Calculated properties

amorphous Ga-Zn oxide (Ga:Zn = 1:1), O atom (bonded to 1 Ga and 2 Zn at 1.81 to 1.91 Å), defect-free, quenched sample 8 by LAK on r²SCAN geometries (remark: such values missed their lab check; a learned potential made the glass) → ¹⁷O quadrupole coupling constant (C_Q) 4.60 MHz
clean InN(10-10), reaction Ga(C2H5)3(g) → Ga(C2H5)2* + C2H5* (dissociative adsorption; Ga(C2H5)2 goes to the N atom and C2H5 to the In atom) at two bonded surface atoms (bare In and bare N), 1.61 nm² cell by transition-state theory on RPBE//r²SCAN+rVV10 (remark: r2SCAN+rVV10 missed its lab check on barriers) → log10 k (s⁻¹) for barrier crossing from the adsorbed state, 550 °C 12.3, log10 k (s⁻¹) for barrier crossing from the adsorbed state, 700 °C 12.4
amorphous In-Ga-Zn oxide (In:Ga:Zn = 5:1:3), In atom (neighbours O at 2.04, 2.09, 2.10, 2.15 and 2.15 Å; nearest metal In at 3.08 Å; 2.69 Å from the defect) at an O vacancy with one H 2.3 Å away (charge 0; as H on metal; the missing O was bonded to 3 In and 1 Zn; the metals nearest to the vacant site are In at 1.9 Å, In at 2.0 Å, In at 2.7 Å, Zn at 2.7 Å and In at 3.4 Å) by HSE06 on r²SCAN geometries (remark: not checked against measurements; a learned potential made the glass; the structure isn't a minimum in HSE06; this method's Ga and In couplings were 30 to 70% too small in two measured radicals; the isotropic part lacks core polarization; this form is never the stable one in HSE06) → a_iso(¹¹⁵In) -27.4 MHz, smallest-magnitude principal value of the ¹¹⁵In hyperfine tensor -23.8 MHz, second-strongest principal hyperfine coupling to the indium-115 nucleus -28.8 MHz, principal value of A(¹¹⁵In) with the largest magnitude -29.7 MHz
zinc-blende SiGe (space group F-43m), Cd on Si's site, an ordered alloy, charge -1, spin 1/2, about Cs symmetry, nucleus: Ge with 3 Si at 2.36 to 2.39 Å and 1 Cd at 2.52 Å, 4.14 Å from the atom with the most spin, mean of 2 alike by DD-PBE0 on HSE06 geometries (remark: sensitive to the k-mesh; the isotropic part lacks core polarization) → ⁷³Ge Fermi contact hyperfine interaction -3.16 MHz, ⁷³Ge anisotropic hf coupling A_aniso (A∥ = A_iso + 2A_aniso) -1.99 MHz